Formula & Case & Method & Remark & Result \\
\hline
amorphous form of InGaZnO$_4$ & Ga atom (bonded to 5 O; to 6 O without the defect; 3.49 Å from the defect) at interstitial H (charge -1; as a hydroxyl; nearest metals Ga at 2.5 Å, In at 2.7 Å, In at 2.9 Å, In at 2.9 Å and Zn at 3.0 Å) & r2SCAN & such values missed their lab check; a learned potential made the glass; it may ionize in a larger cell; metals trap two of the electrons, and in HSE06 such forms are almost never as stable as charge +1; includes a lasting rearrangement of the glass & quadrupole interaction constant C_Q of the ⁷¹Ga nucleus -23.9 MHz; electric field gradient asymmetry parameter 0.78 \\
amorphous form of Ga$_2$O$_3$ & Ga atom (bonded to 4 O at 1.84 to 1.90 Å), quenched sample no. 3, free of defects & r2SCAN with semicore states & such values missed their lab check; a learned potential made the glass; the sign means little, as η is near 1 & quadrupole interaction constant C_Q of the ⁷¹Ga nucleus 17.1 MHz \\